compound; space group; system; method; remark; total spin moment per cell [Bohr magnetons]; largest local magnetic moment (spin contribution) [Bohr magnetons]
Ga3AlP2As2; P1, No. 1; Pb_Al defect, 1/4 substitution; PBE; doubtful: the moment doesn't fit the electron count, so bands are partly filled on this k-mesh; 0.555; 0.052
InGaZnO4; R3m, No. 160; N_O defect (next to 1 Ga and 3 In), 1/16 substitution; PBE; -; 1; 0.378
Ba2HfZrO6; P4/mmm, No. 123; substitutional vanadium impurity at the Hf site, 1/4 substitution; r2SCAN; -; 1; 0.980
Si2N2O; Cmc21; Sb substituting for Si, 1 in 12; BLYP; -; 1; 0.303
Na2SO4-V; -; neutral V_Na defect, 42 atoms/cell; r2SCAN; -; 1; 0.072
Mg3Al2O6; R3m; neutral Al vacancy (6-fold site), 44-atom cell; RPBE; -; 3; 0.510
M'-YTaO4; P2/c; neutral Ta vacancy, 24-atom cell; r2SCAN; -; 5; 1.082
SiGe5N8; Pm; neutral Ge vacancy (site 2 of 5), 28-atom cell; r2SCAN; -; 4; 0.786
AgGaTe2; I-42d, No. 122; Pb_Ga defect, 1/8 substitution; PBEsol; doubtful; 0.495; 0.041
CdMgCl4; I-4, No. 82; Au_Cd defect, 1/5 substitution; PBEsol; -; 1; 0.415
Cu2AgTaSe4; P-42m; Mo substituting for Ta, 1 in 4; LDA; -; 1; 0.653
MgInAlO4; Imma; neutral In vacancy, 28-atom cell; PBEsol; -; 3; 0.334
Ga2SeS; -; neutral Se-on-Ga antisite (next to 1 Ga, 1 S and 2 Se) in a sheet, 36-atom cell; PBE; -; 1; 0.229
Ge7Si; P3m1, No. 156; neutral V_Si defect, 32 atoms/cell; PBE; -; 0.002; 0.000
BN; P-6m2; Ge substituting for B (site 2 of 2), 1 in 18; rev-vdW-DF2; -; 1.001; 0.307
LiH2OBr; Cmcm; Te substituting for Br, 25% Te; HSE06; doubtful; 0.035; 0.003